r2SCAN+rVV10 predicts that monoclinic Cs2Hg2Te2S (space group No. 12) has an energy separation ΔE to the next valence band of 0.10 eV. r2SCAN gives KPtF6 (space group R-3) a volume scaling exponent of the magnetic moment of 0.01 and a bulk modulus B of 21.6 GPa. r2SCAN predicts that Cu2PdTe4 (space group Imma) has a volume of 24.4 Å3/atom. r2SCAN+rVV10 gives cubic Sr6Ge2NF (space group No. 225) a m*_DOS (electrons) of 0.26 m_0, a conduction-band effective DOS at 300 K of 3.3e+18 cm^-3, an energy separation to the next conduction band of 0.00 eV, a hole effective mass mp* of 0.087 m_0, a mdh* of 0.32 m_0 and an effective density of states for holes at T = 300 K of 4.5e+18 cm^-3. r2SCAN predicts that tetragonal Ba2Au5Ga (space group No. 107) has an electric field gradient (EFG) Vzz at barium nuclei of 10.7 ×10²¹ V/m², a ηQ(Ba) of 0.15, a size of the Ba NMR quadrupolar coupling CQ of 61.0 MHz, a position of the highest-frequency peak in the barium NQR spectrum of 30.6 MHz, an electric field gradient (EFG) Vzz at gallium nuclei of 2.64 ×10²¹ V/m² and a ηQ(Ga) of 0.00. r2SCAN+rVV10 predicts that triclinic KPI3 (space group No. 2) has a potassium 3p occupation number per atom of 6.0, a centroid of the occupied K 3p PDOS (E_VBM = 0) of -12.82 eV, a phosphorus 3p occupation number per atom of 3.1, an iodine 5p occupation number per atom of 5.3 and a centroid of the occupied I 5p PDOS (E_VBM = 0) of -1.51 eV. r2SCAN gives tetragonal Ca2SnGe2 (space group No. 127) an absorptive part of the interband relative permittivity at 0.5 eV of 55, an absorptive part of the interband relative permittivity at 0.75 eV of 33, an absorptive part of the interband relative permittivity at 1 eV of 17, an absorptive part of the interband relative permittivity at 1.25 eV of 17, an absorptive part of the interband relative permittivity at 1.5 eV of 24 and an absorptive part of the interband relative permittivity at 2 eV of 25. r2SCAN predicts that tetragonal CaYAu2 (space group No. 123) has a wavelength of the dip in R(λ) of 490 nm and a reflectivity at the dip wavelength of 26 %. r2SCAN gives monoclinic V2MnPd8 (space group No. 12) a μ_V of -1.67 μB and a μ_Mn of 4.15 μB. r2SCAN gives monoclinic C18H19N (space group No. 5) an Eg (r2SCAN, no SOC) of 3.45 eV. r2SCAN gives monoclinic Hf3Ni7Si4 (space group No. 12) an elastic constant C44 of 127 GPa, an elastic constant C55 of 82.9 GPa, an elastic constant C66 of 116 GPa, an elastic constant C15 of -22.8 GPa, an elastic constant C25 of 2.3 GPa and an elastic constant C35 of 8.7 GPa. r2SCAN gives orthorhombic Sr3In6Sn5 (space group No. 59) an average QTAIM charge of Sr of 1.40 e, an average QTAIM charge of In of -0.18 e and an average QTAIM charge of Sn of -0.63 e. r2SCAN+U predicts that SrPu(BO3)2 (space group R-3) has an average Bader volume of Sr of 17.2 Å3, an average Bader volume of Pu of 16.2 Å3, an average Bader volume of B of 1.7 Å3 and an average Bader volume of O of 16.0 Å3. r2SCAN predicts that Mg2Rh5SnSi2 (space group P4/mbm) has an average Bader volume of Mg of 5.8 Å3, an average Bader volume of Rh of 20.5 Å3, an average Bader volume of Sn of 17.0 Å3 and an average Bader volume of Si of 10.7 Å3. r2SCAN predicts that hexagonal URuAl (space group No. 189) has an electric field gradient (EFG) Vzz at aluminum nuclei of 1.38 ×10²¹ V/m², a ηQ(Al) of 0.79, a size of the Al NMR quadrupolar coupling CQ of 4.88 MHz and a position of the highest-frequency peak in the aluminum NQR spectrum of 1.34 MHz. r2SCAN+U+rVV10 predicts that monoclinic Cs2TlCu2Cl6 (space group No. 12) has a CIELAB lightness of 30, an a* coordinate in CIELAB color space of 8, a colour coordinate b* of -5 and a C* (CIELAB color) of 10. r2SCAN gives triclinic Eu3NbO7 (space group No. 2) an effective density of states for holes at T = 300 K of 5e+20 cm^-3, a ΔE to next VB (same spin) of 0.00 eV and a splitting between the highest spin-up and highest spin-down valence states of 1.15 eV. r2SCAN + SOC gives monoclinic C14H8N2 (space group No. 14) a magnitude of the valence-band spin splitting of 0.00 meV, a k-linear spin-splitting coefficient of the valence band of 0.00 eV Å, a conduction-band spin splitting of 0.00 meV and a conduction-band spin-splitting coefficient α of 0.00 eV Å. r2SCAN predicts that orthorhombic Y3Al3Sn2 (space group No. 63) has an yttrium 4d occupation number per atom of 2.2, a normalized first moment of the occupied Y 4d projected density of states about EF of -1.86 eV, an aluminum 3p occupation number per atom of 2.2, a normalized first moment of the occupied Al 3p projected density of states about EF of -2.90 eV, a tin 5s occupation number per atom of 1.2 and a normalized first moment of the occupied Sn 5s projected density of states about EF of -8.09 eV. r2SCAN gives tetragonal Sc2MoRh5B2 (space group No. 127) a boron 2p occupation number per atom of 2.5 and a normalized first moment of the occupied B 2p projected density of states about EF of -4.79 eV. r2SCAN gives orthorhombic Ag2Ta3TeS6 (space group No. 38) a density of states at the Fermi level with spin-orbit coupling of 0.28 per eV per atom. r2SCAN gives BaLa2MgCo (space group P4/mmm) a bare Drude plasma energy of 3.01 eV, a first (lowest) plasmon energy of 9.81 eV, a negative of the ratio of the real to the imaginary part of the permittivity at 633 nm of 0.33, a solar absorptivity of the opaque material of 40 %, a visible transmittance T_vis at a film thickness of 10 nm of 28 % and a width of the photon-energy range with hyperbolic dispersion of 0.00 eV. r2SCAN predicts that triclinic VTc2Se4 (space group No. 1) has a Drude plasma energy ħΩ_p of 0.46 eV, a Fermi velocity vF (rms) of 1.68 ×10⁵ m/s, a product of electrical resistivity ρ and carrier mean free path λ of 468 ×10⁻¹⁶ Ω m², a lowest Drude plasma frequency of 0.23 eV, a maximum plasma frequency of 0.70 eV and a ρλ product along the best axis of 228 ×10⁻¹⁶ Ω m². r2SCAN predicts that La3Re2O10 (space group C2/m) has an oxygen 2p occupation number per atom of 4.8 and a centroid of the occupied O 2p PDOS (E_VBM = 0) of -4.05 eV. r2SCAN gives orthorhombic Ta6Mn5Co (space group No. 71) a Drude plasma energy ħΩ_p of 3.73 eV, a Fermi velocity vF (rms) of 5.56 ×10⁵ m/s, a product of electrical resistivity ρ and carrier mean free path λ of 21.1 ×10⁻¹⁶ Ω m², a lowest Drude plasma frequency of 3.54 eV, a maximum plasma frequency of 3.87 eV and a ρλ product along the best axis of 19.2 ×10⁻¹⁶ Ω m². r2SCAN gives monoclinic NaHP2O6 (space group No. 15) an energy separation ΔE to the next valence band of 0.00 eV. r2SCAN+U predicts that orthorhombic ZnMnO3 (space group No. 62) has an average QTAIM charge of Zn of 1.39 e, an average QTAIM charge of Mn of 2.03 e and an average QTAIM charge of O of -1.14 e. r2SCAN shifted to the HSE06 gap gives tetragonal SrEuH2Br2 (space group No. 99) a refractive index extrapolated to infinite wavelength of 1.92, an electronic part of the relative permittivity (εel) of 3.67, an optical constant n at 589 nm of 1.97, an optical anisotropy Δn in the long-wavelength limit of 0.018, a birefringence (λ = 589 nm) of 0.022 and an Abbe number (νd) of 18. r2SCAN gives orthorhombic Sr4AlSn3 (space group No. 25) a ΔEf of -0.68 eV per atom. HSE06 predicts that K2PdH6 (space group Fm-3m) has a calculated E_gap of 4.40 eV. r2SCAN+U predicts that orthorhombic BeVF4 (space group No. 63) has a formation energy relative to the convex hull of 33 meV/atom and a density of 3.29 g/cm³. r2SCAN predicts that orthorhombic Y4Pt3Cu (space group No. 25) has a volume of 22.1 Å3/atom.